ordered AlP0.25As0.75 (space group R3m) by r2SCAN -> conduction-band effective mass 0.32 m0
ZrSnS4 (space group P2/m) by rVV10 -> ΔEf -1.04 eV atom⁻¹